| compound | space group | method | result |
|---|---|---|---|
| BaTe2F10 | C2/c, monoclinic | r²SCAN+rVV10 | vibrational Helmholtz free energy at 50 K 47 meV atom⁻¹; vibrational Helmholtz free energy at 100 K 44 meV atom⁻¹; vibrational Helmholtz free energy at 200 K 28 meV atom⁻¹; vibrational Helmholtz free energy at 298 K 3 meV atom⁻¹; vibrational Helmholtz free energy at 600 K -112 meV atom⁻¹; vibrational Helmholtz free energy at 1000 K -322 meV atom⁻¹ |
| Eu(SeO3)Cl | Pnma, orthorhombic | r²SCAN and HSE06 | position of the strongest infrared absorption band 698 1/cm; intensity of the strongest IR band 1193 km/mol; total IR intensity 4206 km/mol; highest LO frequency of the IR-active modes 891 1/cm |